Computed values

Within DFT-r2SCAN, YPd$_{2}$Ag$_{4}$ (space group #139) is found to have a lowest Γ-point phonon frequency excluding acoustic modes (imaginary reported as negative) of 57.35 cm-1.
Within DFT-PBEsol, Cs2HgGeSe4 (space group I-42m) (-3.6% uniaxial strain along [110], other dimensions held) is found to have a strain-induced change in total energy of 3.759 meV per atom and a uniaxial stress σ (positive in tension) of -1.103 GPa.